With MS2, we obtain for a neutral vacancy on the O sublattice (V$_{\mathrm{O}}$) (site 1 of 4) in monoclinic CaZrNb$_{2}$O$_{8}$ (calcium zirconium niobium oxide) in C2, No. 5 (24-site supercell) a theoretical width of the largest electronic gap close to E$_{F}$ of 2.387 eV and a theoretical E$_{gap}$ (HOMO-LUMO) of 0.739 eV.

With PBEsol, we obtain for vanadium on the W site in a sheet of tungsten disulfide (doped with 14.3% vanadium, biaxially strained in-plane by +0.5%) a theoretical width of the largest electronic gap close to E$_{F}$ of 1.550 eV and a theoretical E$_{gap}$ (HOMO-LUMO) of 0.000 eV.

With PBE0, we obtain for rhombohedral BiSbSnTe$_{4}$ in R3m, No. 160 a theoretical width of the largest electronic gap close to E$_{F}$ of 1.039 eV and a theoretical E$_{gap}$ (HOMO-LUMO) of 1.039 eV.

Calculations on monoclinic ordered SnS$_{1.75}$Se$_{0.25}$ in Pm, No. 6 with PBE0 yield a theoretical width of the largest electronic gap close to E$_{F}$ of 2.604 eV and a theoretical E$_{gap}$ (HOMO-LUMO) of 2.604 eV.